Calculated properties

| Formula | System | Method | Remark | Result |
|---|---|---|---|---|
| amorphous In-Ga-Zn oxide (In:Ga:Zn = 2:2:1) | defect-free | r2SCAN with semicore states | such values missed their lab check; a learned potential made the glass | average absolute oxygen-17 quadrupole coupling constant C_Q (mean of 8 quenched samples) 3.97 MHz; ¹⁷O NMR quadrupolar coupling C_Q (mean absolute value, minimum over 8 melt-quench models) 3.70 MHz; mean absolute ¹⁷O quadrupolar coupling constant C_Q (maximum of 8 quenched samples) 4.12 MHz; scatter (1σ) of the mean size of the quadrupole coupling C_Q of ¹⁷O (over 8 quenched samples) 0.15 MHz; mean size of the quadrupole coupling C_Q of ⁶⁷Zn (mean over 8 quenched samples) 21.1 MHz; mean size of the quadrupole coupling C_Q of ⁶⁷Zn (lowest of 8 quenched samples) 18.1 MHz |
| amorphous InGaZnO₄ quenched at 270 K/ps | 96 O atoms, defect-free, melt-quenched sample 4 | r2SCAN with semicore states | such values missed their lab check; a learned potential made the glass | avg. ¹⁷O QCC magnitude (C_Q, all sites) 3.50 MHz; magnitude of the ¹⁷O quadrupole coupling constant C_Q averaged over the 40 atoms with 3 metal nearest neighbors 4.83 MHz; magnitude of the ¹⁷O quadrupole coupling constant C_Q averaged over the 55 atoms with 4 metal nearest neighbors 2.56 MHz |